Computed values

Compound, Method, Nearest-neighbour B_ads–Ru_surf distance [Å], Nearest-neighbour H_ads–Ru_surf distance [Å], "r_max(B–H), adsorbate-internal bonds [Å]"
BH3 adsorbed on the Ru(0001) surface, rev-vdW-DF2, 2.15, 1.85, 1.32